DFT results

compound, space group, method, reflectance at 450 nm [%], reflectance at 550 nm [%], reflectance at 633 nm [%], reflectance at 650 nm [%]
Nb2RuB2, No. 128, r²SCAN, 51, 51, 54, 54
Sc8As3NS3, No. 166, r²SCAN, 33, 30, 28, 27
Nb3Pd2Cu, P4/mmm, r²SCAN, 49, 60, 68, 69
BaPtGa4, Pmma, r²SCAN, 56, 54, 54, 55
Sn4As2P, I-42m, r2SCAN+rVV10, 49, 45, 50, 51
CaMgZn, No. 63, r²SCAN, 71, 77, 75, 75
Pd7Pt2In3, No. 69, r²SCAN, 57, 61, 61, 61
Zr2Te3, R-3, r2SCAN+rVV10, 33, 34, 39, 38
TmIrSn, P-62m, r²SCAN, 48, 41, 38, 39
In2Al, I4/mcm, r²SCAN, 89, 89, 89, 89
Zr3IrC, No. 63, r²SCAN, 46, 52, 54, 53
ZrIr6Si4, No. 187, r²SCAN, 47, 50, 50, 50